SrIn2O4 in #62 | r2SCAN+rVV10 | electron DOS mass 0.27 m0 | hole density-of-states effective mass 15.50 m0 | minimum energy separation to the next conduction band for states near the CBM 1.60 eV | lightest principal electron mass 0.25 m0 | maximum directional electron effective mass 0.30 m0 | energy of the lowest opposite-spin conduction state above the conduction band minimum 0.00 eV
Cs2NaSbCl6 double perovskite in Fm-3m | r2SCAN+rVV10 | CB to CB+1 separation ΔE at the CBM k-point 1.01 eV | closest approach in energy of the top valence band to the next lower band around the VBM 1.23 eV | hole effective mass in the lightest direction 2.48 m0 | effective hole mass m_h* along the direction of largest mass 2.48 m0 | splitting between the spin-up and spin-down valence band maxima 0.00 eV | splitting between the top two valence bands at the VBM 1.56 eV
MnFeP2 in #26 | r2SCAN meta-GGA | largest atom-resolved magnetic moment 2.03 μB | magnetization 0.00 T | spin polarization ratio at the Fermi energy (absolute value) 0.00 % | energy advantage of parallel spin alignment over the best alternative arrangement -63 meV per magnetic atom
Mn6Si2B in #189 | r2SCAN meta-GGA | heat of formation -0.22 eV per atom
FeSi4P4 in #1 | r2SCAN+rVV10 | mean atomic volume 15.8 Å^3/atom
La2MgO4 in #64, start: r²SCAN, carriers: holes | G0W0 from r2SCAN | single-shot GW effective mass of holes in the lightest direction 1.80 m0 | m_h* (G0W0, heaviest direction) 7.97 m0 | assured G0W0 hole DOS effective mass 2.64 m0 | N_v*K* (holes, G_0W_0) 1.3 | assured p-type complexity factor calculated with G0W0 1.2
DyZr3Ir2 in Fd-3m | r2SCAN meta-GGA | bulk modulus B 114 GPa
Ta8Ir in #139 | r2SCAN+rVV10 | bulk modulus B 227 GPa
Zr2ON2 in #12 | HSE06 hybrid DFT | calculated smallest direct band-gap energy E_g,dir 3.14 eV
pyrite-type SnN2 | HSE06 hybrid DFT | valence-band N_v*K* at the HSE06 level 4.2 | hole mass m_h along the lowest-mass direction with the HSE06 hybrid functional 0.59 m0 | largest eigenvalue of the HSE06 hole effective mass tensor 0.59 m0 | smallest HSE06 direct gap between the top two valence bands near the band edge 0.00 eV | assured hole Fermi surface complexity factor (HSE06) 4.2 | assured hole DOS mass m_dh calculated with the HSE06 hybrid functional 1.54 m0
Tl2Cu2ZrTe4 in #21 | AMSET without the carriers' screening of phonons (r2SCAN's bands fitted to HSE06's, with spin-orbit coupling) | polar optical phonon (POP) fraction of intrinsic electron scattering at 600 K 97 % | n-type power factor anisotropy at 600 K (AMSET, best-axis peak over worst-axis value at the same doping) 1.7 | peak n-type thermoelectric power factor S²σ at 600 K along the most favorable axis, from AMSET 8.1 μW/(cm K²) | electron conductivity σ_n at 600 K (10¹⁹ electrons/cm³, AMSET) 21 S/cm | μ_n from AMSET at 600 K and 10¹⁹ electrons/cm³ 13 cm²/Vs
Sb3O7F in Cmmm | r2SCAN+rVV10 | heat of formation -1.56 eV per atom
Bi2CuO4 in #130 | r2SCAN+U | heat of formation -1.24 eV per atom
SrCrReO6 in #149, temperature: 300, mass of: Re, mass: 52.0 | Boltzmann equation in r2SCAN, with Re's mass set to 52 | mean relative phonon linewidth at 300 K (BTE, r2SCAN, one element's mass changed) 1.78 % | off-diagonal share of the phonon thermal conductivity at 300 K from r2SCAN Boltzmann transport with one atomic species assigned a different mass 4.86 % | Γ_4ph/Γ_total of heat-carrying phonons at 300 K (r2SCAN, BTE, mass of one element changed) 7.6 % | mean free path above which phonons carry half of the heat at 300 K (Boltzmann transport equation, r²SCAN, altered mass for one element) 16.4 nm
Li2CaCeF8 in #82 | r2SCAN+rVV10 | magnetization M 0.00 μ_B/atom
Pm3Er in #194, (0001) slab | r2SCAN meta-GGA | surface energy 1.00 J/m²
MoNi8 in #139, wavelength: 633, thickness: 10 | DFT (PBEsol) | minimum ħω_p over polarizations 3.86 eV | intermediate principal plasma energy normalized to the largest 1 | optical reflectivity at a wavelength of 633 nm 72 % | plasmonic quality factor −ε_1/ε_2 at 633 nm 0.53 | lightness L* 88 | red–green coordinate a* 0.00
Ga2Si4O11 in #1 | r2SCAN+rVV10 | rigidity modulus 33 GPa | tensile modulus 81 GPa
KBa2Nb3O9 in #164 | r2SCAN meta-GGA | RMS Fermi velocity v_F,rms 6.07 10⁵ m/s | Drude plasma frequency for E ∥ a 3.80 eV | unscreened plasma frequency along b 3.80 eV | plasma frequency along the c axis 3.66 eV
Ba9Ca3La4Fe8O30 in #1 | r2SCAN+U, with HSE06's ε∞ | maximum electromechanical coupling coefficient k_t² 0.5 % | largest g_33 over all crystal orientations 16.2 mV m/N | (e31,f²/ε)_max 1.2 GPa | max. thickness-shear k² 1.0 %
HgCd2Te3 in #36 | r2SCAN+rVV10 | r2SCAN phonon thermal conductivity in the a direction at 300 K from Boltzmann transport theory 0.79 W/m-K | κ_L along b at 300 K (r2SCAN, phonon BTE) 0.79 W/m-K | r2SCAN BTE lattice thermal conductivity along c at 300 K 0.98 W/m-K | phonon mean free path at which the normalized cumulative κ_L reaches 0.5 (BTE with r2SCAN, T = 300 K) 36.4 nm | Tr(κ_L)/3 of the isotopically pure material at 300 K (BTE, r2SCAN functional) 0.86 W/m-K | relative weight of four-phonon processes in the scattering of heat-conducting phonons at 300 K (r2SCAN Boltzmann transport) 36.1 %
AuScS2 in #166, (01-12) slab | r2SCAN meta-GGA | surface energy 0.44 J/m²
Mg2In2Te5 in #5 | r2SCAN+rVV10 | magnetization M 0.00 μ_B/atom
Bi2SiO5 in Cmc21 | r2SCAN meta-GGA | ε_inf 4.60
Na4Mn5O12 in #15 | harmonic phonons in HSE06 (as a correction to r2SCAN's, with PBEsol+U's Born charges) | average phonon frequency (HSE06) 400 1/cm | vibrational zero-point energy (ZPE) with the HSE06 hybrid functional 74.4 meV/atom | lowest phonon frequency at cell-doubling wavevectors (HSE06, negative if imaginary) 49 1/cm | HSE06 maximum phonon frequency ω_max 747 1/cm | per-axis RMS thermal displacement of O atoms at 0 K from HSE06 0.0523 Å | HSE06-calculated mean force constant of the oxygen sublattice 239 N/m
SrAsBr in #129 | Meep, on r2SCAN+rVV10 | wire-grid extinction ratio (ER) at λ = 248 nm 15.0 dB | WGP transmittance at 248 nm 55 %
ScTiN2 in #166 | r2SCAN meta-GGA | minimum ħω_p over polarizations 5.61 eV | intermediate principal plasma energy normalized to the largest 1 | solar absorptance α_s (flat surface) 46 % | luminous transmittance in daylight (10 nm film) 70 % | plasmonic quality factor −ε_1/ε_2 at 633 nm 0.10 | optical reflectivity at a wavelength of 633 nm 25 %
K2TbCl5 in Pnma, (010) surface | r2SCAN meta-GGA | surface energy 0.26 J/m²
CaTiGeO5 in #15 | r2SCAN, harmonic | lowest Γ-point optical phonon frequency (r2SCAN, negative if imaginary) -89 1/cm | highest optical phonon frequency at the Gamma point calculated with r2SCAN without LO/TO splitting 882 1/cm | ω_min at cell-doubling q-points (r2SCAN, negative if imaginary) -85 1/cm | r2SCAN most negative phonon frequency (0 if no imaginary modes) -89 1/cm | max. phonon freq. (r2SCAN) 889 1/cm
K2TiTeS2 in #63 | r2SCAN+rVV10 | mass density 3.12 g/cm^3 | energy above the convex hull of competing phases -22 meV/atom | atomization energy per atom 4.04 eV per atom
PtSi2 in Pnnm | r2SCAN meta-GGA | rigidity modulus 80 GPa | tensile modulus 205 GPa
Ta in Im-3m, (110) surface | r2SCAN meta-GGA | surface energy 2.57 J/m²; vs measured: Ta (bcc, Im-3m): mean surface energy 2.9 J/m² (value for 0 K)